Simulation summary

We ran hybrid DFT (HSE06) on NbCrS4 in Cmmm, No. 65 (ferromagnetic (110) sheets with alternating magnetization) and found that its calculated bandgap is 0.00 eV.

We ran hybrid DFT (HSE06) on ZnSn3O4 in P4mm, No. 99 and found that its calculated bandgap is 1.92 eV.

When In2SrSe4 in Cccm, No. 66 is calculated with PBEsol+D3(BJ), the calculated bandgap is 1.63 eV.

We ran HSE06@PBE on CdNa2SiO4 in C222_1, No. 20 and found that its calculated bandgap is 4.08 eV.

When Cu2CdSr2Bi2O8 in I4/mmm, No. 139 is calculated with PBE+D3, the calculated bandgap is 0.00 eV.

When GaIn2P3 in P3m1, No. 156 is calculated with mBJ, the calculated bandgap is 1.37 eV.

When t-hafnium dioxide (+1.5% biaxial strain parallel to (001)) is calculated with HSE06@PBE, the calculated bandgap is 6.30 eV. When unstrained HfO2 (phase not stated) is measured, the band gap is 5.55 eV.

We ran PBE+D3(BJ) on ZnAl2SnO6 in P-3m1 (-1% biaxial strain in the (0001) plane) and found that its calculated bandgap is 0.00 eV.

We ran GW (G₀W₀@PBE) on ordered In0.25Ga0.75Se0.25S0.75 in P3m1, No. 156 (under biaxial strain of +1.6% in the (0001) plane, other dimensions fixed) and found that its calculated bandgap is 1.69 eV.

We ran AM05 on ordered Hf0.25Zr0.25Ti0.5Si2 in Cm, No. 8 (+1% biaxial strain parallel to (001)) and found that its calculated bandgap is 0.00 eV.

We ran DFT (PBEsol) on KCrO2 in C2/m (+2% biaxial strain in the (100) plane, other dimensions held) and found that its calculated bandgap is 1.50 eV.

When HfC in R3m is calculated with DFT (PBEsol), the calculated bandgap is 0.60 eV.